Compound & Symmetry & Method & Result & experimental value \\
\hline
NaLiO & Pnma & HSE06 & calculated E_gap 5.43 eV & - \\
elpasolite Cs2NaMoCl6 & - & PBE & ρ_calc 3.34 g cm⁻³; energy above the lowest-energy combination of other phases 20 meV per atom; E_coh 3.34 eV per atom & - \\
spinel cobalt chromite & - & r2SCAN+U & maximum atomic magnetic moment μ_max 2.48 Bohr magnetons; magnetisation μ0M 0.48 T; energy of the lowest non-ferromagnetic order relative to the ferromagnetic state -50 meV per magnetic atom & saturation moment per atom = 0.0257 μB (spinel, 0 K) \\
cadmium manganite (CdMn2O4) & No. 141 & PBE, unrelaxed & average altermagnetic spin splitting (PBE) 0.057 eV; PBE maximum altermagnetic splitting ΔE_max 0.32 eV; largest PBE site magnetic moment 3.12 Bohr magnetons & - \\
SrFe2(SeO3)4 & No. 10 & r2SCAN+U & cell volume per atom 14.5 Å^3/atom & - \\
Ca2Pb6Sn11O30 & R-3 & r2SCAN+rVV10 & shear modulus 25 GPa; Young modulus 66 GPa & - \\
LiAsTe2 & I41/amd & r2SCAN+rVV10 & formation energy per atom -0.38 eV per atom & - \\
Fe4Ni5Ge3 & No. 119 & r²SCAN & bulk modulus K 188 GPa & - \\